First-principles data

DFT (PBEsol) run on ZrSn2S6, sheet finished: IP = 6.61 eV
PBE0 run on Ba2SrPbO (P4/mmm), Zr substituting for Sr, under +3.6% of biaxial strain in the (001) plane, 25% Zr finished: theoretical energy gap between occupied and unoccupied states = 0.000 eV
DFT (PBEsol) run on Ca₄Sb₂Se (P-6m2) finished: volume = 34.0 Å3/atom
rev-vdW-DF2 run on tin dioxide (P6₃mc), two-dimensional (2D) nanosheet, layer count 3 (remark: doubtful) finished: electron affinity = 6.61 eV; vs experiment: SnO2 (P42/mnm): electron affinity 4.9 eV